Calculated properties

Compound & Space group & Case & Method & Remark & Substitutional energy [eV] \\
\hline
mitrofanovite Pt3Te4 & - & Cd atom occupying a Pt lattice site (CdPt) (next to 3 Pt and 3 Te), 1 in 12 & PBEsol & - & 1.1 \\
Ta2W3Mo4 & P-3m1, No. 164 & vanadium atom occupying a Mo lattice site (next to 1 Mo, 3 Ta and 4 W), 1 in 16 & PET-OMat-S (machine-learned potential) & - & 0.0 \\
TiPd9Al2 & P4/mmm, No. 123 & Li atom occupying a Pd lattice site (LiPd) (site 3 of 4), 1 in 36 & SevenNet-0 (machine-learned potential) & - & -0.7 \\
ScIn2S4 & Imma, No. 74 & Al atom occupying an In lattice site (AlIn) (4-fold site), 1 in 8 & BEEF-vdW & doubtful: it includes the strain energy of another functional's geometry & -1.2 \\